DFT results

## Ni3Mg2B (R-3m), Mg_Ni^{×} center, simulation box of 24 atoms
r2SCAN+rVV10 results
density of states within about 0.4 eV of the Fermi level: 0.416 states/eV per atom

## Sc2Ir3Sn2 (R3m), neutral Sc-on-Sn antisite (7-fold site), 28-atom cell, from the pure elements
r²SCAN results
formation energy: -0.73 eV